Computed values

compound  space group  case  functional  remark  result
TiSnS4  P-3m1  -  MACE-MPA-0+D3(BJ) (machine-learned potential)  without LO-TO splitting  highest optical phonon frequency at Γ 361 1/cm
monoclinic Sn5Ge3O8  Cm  -  rVV10  -  calculated electronic band gap 0.8 eV
trigonal GaB5N3P3  P3m1  -  LDA  -  average DOS within approximately ±0.4 eV of the Fermi level 0.256 states/eV per atom
HfS2  P-3m1  on the lattice of HfSe2  LDA  -  shear modulus (VRH average) 17.40 GPa; VRH-averaged elastic modulus E 37.99 GPa; elastic tensor component C11 117.1 GPa; elastic tensor component C12 12.52 GPa; elastic tensor component C13 -3.94 GPa